wurtzite GaN, Mn substitutional on Ga complexed with an O substitutional on N (Mn_Ga–O_N), charge +1, spin 2, about Cs symmetry, nucleus: Ga with 4 N at 1.94 to 1.97 Å, 3.18 Å from the atom with the most spin, mean of 2 alike by DD-PBE0 on HSE06 geometries (remark: the isotropic part lacks core polarization) => gallium-69 contact hyperfine constant 17.1 MHz, axial hyperfine coupling constant b of ⁶⁹Ga (with A∥ = a + 2b) 1.26 MHz